First-principles data

wurtzite GaN, point defect $\mathrm{Ir_{Ga}}$, charge +2, atom: Ir with 4 N at 1.93 to 1.98 Å, part of the defect
functional: HSE06 ΔSCF on r2SCAN geometries
remark: such values missed their lab check, which had only other elements; the frozen core may make Ir's shifts too large
ΔE$_{B}$(Ir 4f) relative to Ir_i (q = +1): 3.26 eV